Simulation summary

PBE0-D3(BJ) gives the gas-phase reaction La(SMe)3 → La(SMe)2 + SMe (remark: not checked against measurements) a DH_298 (bond dissociation enthalpy) of 372.0 kJ/mol and a ΔS of reaction at T = 298 K and p = 1 bar of 181 J/(mol K).
CCSD(T)//PBE0-D3(BJ) predicts that the gas-phase reaction AgCl(py) → AgCl + pyridine (py: pyridine) (remark: not checked against measurements) has a DH_298 (bond dissociation enthalpy) of 140.3 kJ/mol.
ωB97M(2)//PBE0-D3(BJ) predicts that the gas-phase reaction ZrCl3(OEt) → ZrCl3 + OEt (remark: not checked against measurements) has a DH_298 (bond dissociation enthalpy) of 491.1 kJ/mol.
r2SCAN-D4//PBE0-D3(BJ) gives the gas-phase reaction GeH3(SiMe3) → GeH3 + SiMe3 a DH_298 (bond dissociation enthalpy) of 295.9 kJ/mol.
ωB97M-V//PBE0-D3(BJ) predicts that the gas-phase reaction ReO3(OtBu) → ReO3 + OtBu (remark: not checked against measurements) has a DH_298 (bond dissociation enthalpy) of 406.9 kJ/mol, a Gibbs free energy of reaction at 298 K and 1 bar of 353 kJ/mol, a Gibbs free energy of reaction at 500 K and 1 bar of 314 kJ/mol and a Gibbs free energy of reaction at 700 K and 1 bar of 275 kJ/mol.
ωB97M-V//PBE0-D3(BJ) predicts that the gas-phase reaction Si2H6 → SiH3 + SiH3 has a DH_298 (bond dissociation enthalpy) of 323.8 kJ/mol, a Gibbs free energy of reaction at 298 K and 1 bar of 276 kJ/mol, a Gibbs free energy of reaction at 500 K and 1 bar of 244 kJ/mol and a Gibbs free energy of reaction at 700 K and 1 bar of 212 kJ/mol.
CCSD(T)//PBE0-D3(BJ) predicts that the gas-phase reaction LaCl2(OtBu) → LaCl2 + OtBu (remark: not checked against measurements) has a DH_298 (bond dissociation enthalpy) of 501.3 kJ/mol.
CCSD(T)//PBE0-D3(BJ) gives the gas-phase reaction Zr(OMe)4(NH2Me) → Zr(OMe)4 + MeNH2 (remark: not checked against measurements) a DH_298 (bond dissociation enthalpy) of 66.3 kJ/mol.
PBE0-D3(BJ) predicts that the gas-phase reaction Co(mmp)3 → Co(mmp)2 + mmp (mmp: 1-methoxy-2-methyl-2-propoxo) (remark: not checked against measurements; a ground state's spin is unsure) has a DH_298 (bond dissociation enthalpy) of 181.5 kJ/mol and a ΔS of reaction at T = 298 K and p = 1 bar of 215 J/(mol K).
r2SCAN-D4//PBE0-D3(BJ) gives the gas-phase reaction MoCl2 → MoCl + Cl a DH_298 (bond dissociation enthalpy) of 386.4 kJ/mol.
CCSD(T)//PBE0-D3(BJ) gives the gas-phase reaction PtCpMe3 → PtMe3 + Cp (remark: not checked against measurements) a DH_298 (bond dissociation enthalpy) of 322.6 kJ/mol.
ωB97M(2)//PBE0-D3(BJ) gives the gas-phase reaction GaH2(NH2) → GaH2 + NH2 (remark: not checked against measurements) a DH_298 (bond dissociation enthalpy) of 400.1 kJ/mol.